Simulation summary

GaSb in I$\bar{4}$m2, (100) surface plane, 5.5 Å thick; HSE06 (remark: doubtful); DOS within ~0.2 eV of E$_{F}$: 0.277 states/eV per atom
FeNbGe2 in P4/nmm; PBEsol; net magnetization: 0.66 μB per atom
TiNb in P4/nmm, (110) surface plane, 4.6 Å thick; PBEsol; DOS within ~0.2 eV of E$_{F}$: 1.354 states/eV per atom
L12 Fe$_{3}$Ga; LDA; net magnetization: 1.69 μB per atom